Simulation summary

crystal  symmetry  system  method  remark  computed energy band gap [eV]
Zn4PS2Cl  I4/mmm  -  HSE06  -  0.00
CrMn2Al  P4/mmm  -  r2SCAN  doubtful  0.00
TaNb2W2Mo  -  (100) slab, about 10 Å thick (on the ordered crystal's own axes)  r2SCAN  -  0.00
CdTiN2  Pna21  -  HSE06  -  3.07
BaIrCu (100) surface  C2/m  10.6 Å film  r2SCAN+SOC  -  0.00
Y4N2STe2 (110) surface  C2/m  11.1 Å film  HSEsol+SOC  -  2.20
CaY2Zn2  -  (100) slab, about 12 Å thick (on the ordered crystal's own axes)  r2SCAN  -  0.00
LaIrIn2  Cmcm  -  BEEF-vdW  -  0.00
CuInS2  -  (010) slab, about 8 Å thick (on the ordered crystal's own axes), with Se for the outermost S  PBEsol  -  0.80
Ti5Pd  P4/mmm  (110) surface, 4.1 Å film  HSE06  -  0.00
Ag2Cu3  P4/mmm  (100) surface, 4.2 Å film  HSE06  -  0.00
PbClBr (110) surface  Pnma  5.9 Å film  HSEsol  -  4.26
BeCd4SSe4  R3m  (11-20) surface, 8.2 Å film  N12-SX  -  2.53
InSn3 (100) surface  I4/mmm  4.7 Å film  HSE06  -  0.00
RhPd8 (110) surface  I4/mmm  5.8 Å film  r2SCAN  -  0.00
SrPt2GaAl (100) surface  I-4m2  10.5 Å film  HSE06  -  0.00